Simulation summary

Formula & Space group & Method & Result & measured \\
\hline
In2Cu & P-3m1 & r2SCAN & theoretical density 7.899 g cm⁻³; mean NN distance 2.712 Å; a-axis lattice constant 3.337 Å; unit-cell parameter c 6.391 Å; mean bond length between the In site and its 12 nearest neighbours 3.150 Å & - \\
ordered KBr$_{0.5}$Cl$_{0.5}$ & P4/mmm & PBEsol & theoretical density 2.436 g cm⁻³; mean NN distance 3.207 Å; average bond length from Cl to its 6 closest atoms 3.207 Å; average bond length from Br to its 6 closest atoms 3.207 Å & - \\
AlAs$_3$In$_2$ & I$\bar{4}$m2 & PBEsol & theoretical density 5.063 g cm⁻³; mean NN distance 2.553 Å; a-axis lattice constant 4.210 Å; unit-cell parameter c 17.82 Å; mean bond length between the As site and its 4 nearest neighbours 2.578 Å & - \\
CdSnSeTe & P3m1 & PBEsol & theoretical density 5.554 g cm⁻³; mean NN distance 2.774 Å; a-axis lattice constant 4.880 Å; unit-cell parameter c 6.346 Å; mean bond length between the Sn site and its 4 nearest neighbours 2.868 Å & - \\
HfO$_4$Sn & I4$_1$/amd & PBEsol & theoretical density 7.785 g cm⁻³; mean NN distance 1.967 Å; a-axis lattice constant 6.734 Å; unit-cell parameter c 6.795 Å; mean bond length between the Sn site and its 4 nearest neighbours 1.942 Å & - \\
Hf & Im$\bar{3}$m & PBEsol & theoretical density 13.97 g cm⁻³; mean NN distance 3.020 Å; a-axis lattice constant 3.487 Å; minimum distance from Hf to any other atom 3.020 Å & density 12.61 g/cm³ (bcc, 2273 K), a = 3.62 Å (β, cubic, high-temperature phase) \\
In$_3$Pt$_2$ & P$\bar{3}$m1 & PBEsol & theoretical density 12.31 g cm⁻³; mean NN distance 2.726 Å; a-axis lattice constant 4.541 Å; unit-cell parameter c 5.546 Å; mean bond length between the Pt site and its 11 nearest neighbours 2.893 Å & a = 4.53, c = 5.51 Å (D5_13) \\
LiF & Fm-3m & PBEsol & theoretical density 2.686 g cm⁻³; mean NN distance 2.001 Å; a-axis lattice constant 4.003 Å; mean bond length between the F site and its 6 nearest neighbours 2.001 Å & density 2.646 g/cm³ (single crystal, extrapolated to 0 K), a = 4.027 Å (single crystal, from 2d spacing of (200) planes) \\